CuLa₂NSe₂ (#72) | DFT (PBE) | ΔH_f -1.40 eV/atom
manganite (manganese(III) oxide hydroxide) | DFT (PBEsol) | total magnetic moment per atom 0.00 μB/atom
NbRaF₆ (#166) | r2SCAN meta-GGA (remark: the magnetic order is undecided) | largest local moment 0.48 μ_B | μ_0M_s 0.09 T | E(lowest non-FM order) − E(FM) 0.0 meV per magnetic atom
Ti₂MgO₄ (#160), double counting: following, kelvin: 600 | PBEsol+DMFT at 600 K | magnetic-ion PDOS normalized to the total DOS at the poorer DMFT gap edge (0 when the gap is absent or determined by a wide band) 0.0 %
α-sodium hexahydroaluminate | r2SCAN meta-GGA | B_0 33 GPa
VK₂AsO₅ (#6) | r2SCAN meta-GGA | volume per atom 17.6 Å³ per atom
Li4Ba3Sb4 (Immm) | DFT (PBE) | calculated density 4.82 g cm⁻³ | ΔE vs. competing phases -26 meV per atom | E_coh per atom 2.98 eV/atom | N(E_F) 0.13 per eV per atom
β-BiKP₂Se₆ | DFT (PBE) | total magnetic moment per atom 0.00 μB/atom
lutetium cobalt oxide (LuCoO₃) (#63) | r²SCAN+U | total magnetic moment per atom 0.00 μB/atom
SnNiF₆ (#148) | r2SCAN meta-GGA | computed minimum direct band gap 3.30 eV
HfHgO₃ (#167), compare: mixture | RPBE against the same mixture | RPBE energy relative to the mixture of competing phases 116 meV per atom
Zr₃Lu₂O₉ (#1) | r2SCAN meta-GGA | volume per atom 12.3 Å³ per atom
NaMnF3 (Pnma) | r²SCAN+U+rVV10 | total magnetic moment per atom 0.00 μB/atom
Ga₂Co₂Se₂S₃ (#164) | a test of r²SCAN's magnetic order (no splitting calculated) | HSE06-calculated average altermagnetic (AM) splitting of opposite-spin bands 0.000 eV
NaFeO2 (Pna21) | r²SCANh | ΔH_f -1.87 eV/atom [experiment: formation enthalpy = -698.3 kJ/mol (orthorhombic, 298 K)]
Zr2Ti2O7 (P-1) | r2SCAN meta-GGA | ΔH_f -3.38 eV/atom
CsTlPdF6 (F-43m) | r2SCAN meta-GGA | computed minimum direct band gap 1.14 eV
alpha-stannous sulfide (#62), orbitals: S Sn | r²SCAN+rVV10 | S p-orbital character of the CBM in the freestanding monolayer 7 % | relative Sn-s weight at the conduction band edge of the isolated layer 0.0 % | Sn p-orbital character of the CBM in the freestanding monolayer 74 %
ZrTe₄Cl₄ (#8) | r²SCAN+D4 | total magnetic moment per atom 0.00 μB/atom
YTiS3 (Cmcm) | r2SCAN meta-GGA | ΔH_f -1.98 eV/atom
ZrTiSe2 (P-6m2) | r2SCAN meta-GGA | calculated density 6.61 g cm⁻³ | ΔE vs. competing phases 12 meV per atom | E_coh per atom 5.26 eV/atom | N(E_F) 0.12 per eV per atom
Au₄Pb₂SeS₃ (#5) | r²SCAN+rVV10 | volume per atom 24.3 Å³ per atom
rocksalt calcium monosulfide | rev-vdW-DF2 | total magnetic moment per atom 0.00 μB/atom
LiMnBi (P4/nmm) | DFT (PBE) | calculated density 7.09 g cm⁻³ | ΔE vs. competing phases 135 meV per atom | E_coh per atom 2.80 eV/atom